When gaseous BCl2(hmds)⁺ (doublet, cation of: (bis(trimethylsilyl)amino)dichloroborane) is calculated with ωB97X-D3(BJ), the zero-point energy is 6.460 eV.
We ran ωB97X-D3(BJ) on gaseous Y(iPr-fmd)3 (name: tris(N,N'-diisopropylformamidinato)yttrium) and found that its zero-point energy is 17.738 eV.
When gaseous BMe2(Me-amd)⁻ (doublet, anion of: (N,N'-dimethylacetamidinato)dimethylborane) is calculated with ωB97X-D3(BJ) (remark: the ion is at best metastable), the zero-point energy is 5.625 eV.
We ran ωB97X-D3(BJ) on gaseous V(SMe)4⁺ (singlet, cation of: tetrakis(methanethiolato)vanadium) and found that its zero-point energy is 4.325 eV.
We ran ωB97X-D3(BJ) on gaseous MgPh2⁺ (doublet, cation of: diphenylmagnesium) and found that its zero-point energy is 4.928 eV.
We ran ωB97X-D3(BJ) on gaseous AsMe2(tBu)⁺ (doublet, cation of: (tert-butyl)dimethylarsine) and found that its zero-point energy is 5.362 eV.
We ran ωB97X-D3(BJ) on gaseous Mg(NHMe)(NEtMe)⁻ (doublet, anion of: (ethylmethylamido)(methylamido)magnesium) and found that its zero-point energy is 4.391 eV.
When gaseous NbCl4(OSiMe3)⁺ (doublet, cation of: tetrachloro(trimethylsiloxo)niobium) is calculated with ωB97X-D3(BJ), the zero-point energy is 3.312 eV.
When gaseous Sn(OEt)4⁺ (doublet, rearranged, cation of: tetraethoxotin) is calculated with ωB97X-D3(BJ), the zero-point energy is 7.651 eV.
We ran ωB97X-D3(BJ) on gaseous LaEt2(OH)⁻ (doublet, anion of: diethyl(hydroxo)lanthanum) and found that its zero-point energy is 3.702 eV.
We ran ωB97X-D3(BJ) on gaseous NbCl5(C2H4)⁻ (doublet, anion of: pentachloro(ethylene)niobium) and found that its zero-point energy is 1.646 eV.
We ran ωB97X-D3(BJ) on gaseous InCl2(hmds)⁻ (doublet, anion of: (bis(trimethylsilyl)amido)dichloroindium) and found that its zero-point energy is 6.305 eV.